Calculated properties

DFT (r2SCAN) gives NiPt7Si8 (space group Pm) a density of 11.64 g/cc, an energy relative to the most stable decomposition products of 4 meV/atom, a cohesive energy Ec of 5.77 eV/atom and a N(EF) of 0.24 per eV per atom.

r2SCAN+rVV10 gives ZnGeAs2 (space group P-4m2) a density of 5.37 g/cc, a cohesive energy Ec of 3.16 eV/atom and a N(EF) of 0.023 per eV per atom. When ZnGeAs2 (I-42d) is measured, the density is 5.26 g/cm³ (298 K, pycnometry).